## one N atom on free-standing graphene with a divacancy whose 4 rim atoms each carry one H
RPBE-D3(0) on r²SCAN+rVV10 geometries results
remark: r2SCAN+rVV10 missed the one such barrier measured; partly strain, at r2SCAN+rVV10's lattice constant
TS energy for crossing the sheet (free-atom reference): -0.23 eV
saddle-point energy for passage through the sheet, referenced to ½ N2: 4.80 eV
TS energy for passing through the layer relative to the pristine-layer adatom: 0.42 eV

## Al(N(CH3)2)2(ad) → Al(N(CH3)2)(ad) + N(CH3)2(ad) on RuAl(110) (Al/Ru-terminated)
optB88-vdW//rev-vdW-DF2 results
remark: this method puts whole depositions too far uphill
ΔE_rxn (species adsorbed separately): 0.25 eV

## gaseous BMe2(CH2Ph), name: (benzyl)dimethylborane
r²SCAN-D4//ωB97X-D3(BJ) results
remark: this method's mean absolute error is over its lab check's limit
IE_v: 8.27 eV

## beta-gallium sesquioxide [#12], complex formed by Mg on the Ga site and Zn on the Ga site, in its lowest form at each charge
r2SCAN results
remark: the spin is unsure; the supercell may bias an open shell's anisotropy; not checked against measurements
formation energy sensitivity to equibiaxial tensile strain in the (001) plane for the defect with charge 0, ∂E_form/∂ε: -175 meV/%
strain coefficient of the formation energy for uniaxial stress along [100], tension positive, charge state q = 0: -80 meV/%

## non-crystalline In–Ga–Zn oxide with [In]:[Ga]:[Zn] = 3:1:1, In atom (bonded to 6 O at 2.12 to 2.32 Å), defect-free, quenched sample 5
LAK on r²SCAN geometries results
remark: such values missed their lab check, which had only other elements; a learned potential made the glass
quadrupole coupling constant C_Q of ¹¹⁵In: 128 MHz

## Os (osmium) [#194], isolated 0.65 nm thick (0001) slab, 3 atomic layers, with 7.7 F atoms/nm² adsorbed in an ordered layer on the top face
r2SCAN results
relaxed d_1,2 (top layer = 1): 2.071 Å
relaxed d_2,3 (top layer = 1): 2.086 Å

## a-Ga-Zn-O (cation ratio Ga:Zn = 1:2), O atom (bonded to 1 Ga and 3 Zn; to 1 Ga and 2 Zn without the defect; 3.55 Å from the defect) at an O vacancy (charge +2; the missing O was bonded to 1 Ga and 2 Zn; nearest metals Zn at 1.9 Å, Ga at 2.2 Å, Zn at 2.6 Å, Ga at 3.2 Å and Ga at 3.9 Å)
LAK on r²SCAN geometries results
remark: such values missed their lab check; a learned potential made the glass; includes a lasting rearrangement of the glass
nuclear quadrupole coupling constant C_Q of ¹⁷O: 2.90 MHz

## non-crystalline In–Ga–Zn oxide with [In]:[Ga]:[Zn] = 2:1:3, O atom (bonded to 1 In and 3 Zn; 2.62 Å from the defect) at an O vacancy holding two H (charge +2; as one H on metal and a hydroxyl; the missing O was bonded to 3 In and 1 Zn; nearest metals In at 2.1 Å, In at 2.1 Å, Zn at 2.5 Å, In at 2.6 Å and Zn at 3.2 Å)
HSE06 on r²SCAN geometries results
remark: such values missed their lab check; a learned potential made the glass
nuclear quadrupole coupling constant C_Q of ¹⁷O: 2.65 MHz